Simulation summary

With PBEsol on r2SCAN geometries, we obtain for dissolved Au in tungsten mononitride (space group Pm$\bar{3}$m) (element-rich limits at μ$_i$ = μ$_i$(pure element) or where a vacancy formation energy reaches zero, other compounds neglected) (remark: not checked against measurements) an equilibrium interstitial diffusion activation energy Q in the W-rich limit, measured from its lowest-energy site of 4.38 eV and an equilibrium interstitial diffusion activation energy Q in the N-rich limit, measured from its lowest-energy site of 4.68 eV.